Formula	Space group	Functional	Lowest ω_opt(Γ) (< 0 if imaginary) [1/cm]
PbS2	Pnnm	PBEsol	-48.09